- Ca6TiO8 in Fm-3m, no. 225: r2SCAN with spin–orbit coupling electronic band gap at the r2SCAN+SOC level 3.96 eV
- SrB2S4 in Cc, no. 9: r2SCAN with spin–orbit coupling electronic band gap at the r2SCAN+SOC level 3.02 eV